dried amorphous SiO2 substrate with exposed, strained silicon sites and 1.4 × 10¹⁴ free OH groups per cm², C atom (bonded to 2 H and 2 C; C-C 1.52 to 1.53 Å) of intact adsorbed BuOH, θ = 0.69 nm⁻² by r2SCAN+rVV10 (remark: one small patch, and a learned potential made the glass; the surface is metastable, as it has a lower form) → minimum bond distance r_min(C–H) 1.09 Å, largest bonded C–H distance 1.10 Å, height relative to the topmost heavy atom of the surface before adsorption -0.3 Å
O(2×2)/Ru(0001) surface with hcp-site O at 1/4 ML coverage, C atom (bonded to 3 H and N; one of 2 alike) of intact adsorbed SiMe3(NMe2), θ = 0.99 nm⁻² by r2SCAN+rVV10 → minimum bond distance r_min(C–H) 1.09 Å, largest bonded C–H distance 1.10 Å, C-N bond distance 1.47 Å, height relative to the topmost heavy atom of the surface before adsorption 2.0 Å
clean monoclinic HfO2(-111) slab, C atom (bonded to 3 H and N; one of 5 alike) of intact adsorbed HfCp(NMe2)3, θ = 0.76 nm⁻² by r2SCAN+rVV10 → minimum bond distance r_min(C–H) 1.09 Å, largest bonded C–H distance 1.12 Å, C-N bond distance 1.44 Å, height relative to the topmost heavy atom of the surface before adsorption 1.7 Å